Calculated properties

zirconium trialuminide [I4/mmm] (D0₂₃ structure, (001)[010] shear, all other stresses relaxed) was studied in r2SCAN, where its length of the most stretched Zr–Al bond at 17.5% shear strain equals 3.435 Å, its length of the most stretched Zr–Al bond at 21% shear strain equals 3.551 Å, its length of the most stretched Zr–Al bond at 23.4% shear strain equals 3.650 Å, its length of the most stretched Zr–Al bond at 24.5% shear strain equals 3.724 Å and its length of the most stretched Zr–Al bond at 24.9% shear strain equals 3.749 Å.